DFT results

Sc3Se4 in I4/mmm
functional: DFT-r2SCAN
mean atomic volume: 23 Å³/atom

monoclinic CsLa₃SnTe₃ in P2/m
functional: r2SCAN+rVV10
bulk elastic modulus: 37 GPa

hexagonal B₆O₃N₄ in P6₃/m
functional: a fit to the RPA's screening (on r2SCAN's bands)
screening wave vector: 1.40 Å⁻¹

La4Pd3O10 in C2/m
functional: DFT-r2SCAN
mean atomic volume: 15 Å³/atom